First-principles data

MS2 run on Al3InSb3N (R3m, no. 160) (remark: doubtful: it includes the strain energy of another functional's geometry) finished: energy of mixing from In4Sb3N and Al4Sb3N in the P-43m structure = -11.66 meV/atom